At the r²SCAN level, Ru3Ir (Pmm2) (biaxially strained by +0.75% in the (010) plane) shows a mean atomic volume of 13.9 Å3/atom.